Simulation summary

MS-PBEl run on Pt4AgZn5 in P4/mmm, No. 123, (101) surface plane, 8.4 Å film finished: electron work function = 4.38 eV
PBEsol run on Sc4Pt3Ga in R-3m, (11-20) surface, 11.6 Å film finished: electron work function = 3.76 eV
r2SCAN run on Ir3Cu4Al3 in P2/m, (100) surface, 22.5 Å film (remark: doubtful: the cells may differ in a second way, such as a distortion that only some of them made, so their differences needn't come from the stated change) finished: electron work function = 4.60 eV
HSE12s run on TaNbNi in Fmmm, No. 69, (110) surface plane, 6.3 Å film finished: electron work function = 4.14 eV
HISS run on Zr2TiIr2In3 in Amm2, No. 38, (010) surface plane, 19.3 Å film finished: electron work function = 3.95 eV
HSE12 run on Ta4Ru5Zn in P4/mmm, No. 123, (110) surface plane, 6.7 Å film finished: electron work function = 4.83 eV
optPBE-vdW run on Co2ZnSn4 in R-3m, No. 166, (10-11) surface plane, 7.2 Å film finished: electron work function = 4.50 eV
r2SCAN run on IrTe5 in C2/m, No. 12, (010) surface plane, 6.1 Å film finished: electron work function = 4.89 eV